First-principles data

DFT (r2SCAN) run on Ga2La3Ni4 [#12], (010) surface plane, Ga2La3Ni4-terminated, with Ga2La3Ni4 beneath finished: tensile surface stress averaged over directions = 2.0 N/m
DFT (r2SCAN) run on P2S6Sr2 [#14] finished: energy above hull = 0.0 meV/atom, cohesive energy = 4.13 eV/atom, density = 2.94 g/cm³